formula, space group, theory, reciprocal of the direction-averaged inverse hole effective mass [m_e]
Ge2BiInTe5, Cm, r2SCAN meta-GGA, 0.165